Calculated properties

- TiN (100), bare, RuO4 adsorbed on a full inhibitor layer of methanesulfonic acid (bound by MeSO3H → CH3SO3* + ½ H2; 5.6 per nm²), 1.78 nm² supercell, gas pressure 10 Pa: transition-state theory on r2SCAN+rVV10 (remark: not checked against measurements; its electronic state is in doubt; the adsorbed precursor is ionized, so this holds only at about one per cell; with estimated vibrations) log10 of the equilibrium fractional coverage by the intact molecule, ignoring reactions (250 °C) -5.1
- amorphous HfO2 with 6.7 OH per nm², reaction C4H7O2* + H2O → nPrCOOH + OH* at a full inhibitor layer of butanoic acid (bound by nPrCOOH + OH* → C4H7O2* + H2O; 5.0 per nm²), 1.19 nm² cell, gas at 10 Pa: transition-state theory on r2SCAN+rVV10 (remark: this method missed its lab check on layers' densities and losses; an upper limit; one patch of a glass that a learned potential made; the adsorbed product is no minimum; the loss may only thin the layer; the products lie above the transition state; the saddle covers only an earlier part of the step; the saddle may be that of another motion; the top comes before the co-reactant splits; with estimated vibrations) log10 of the net rate per site in s⁻¹, ignoring competing reactions (150 °C) -7.6, log10 of the net rate per site in s⁻¹, ignoring competing reactions (250 °C) -4.9, log10 of the net rate per site in s⁻¹, ignoring competing reactions (350 °C) -3.0, log10 of the net rate per site in s⁻¹, ignoring competing reactions (450 °C) -1.6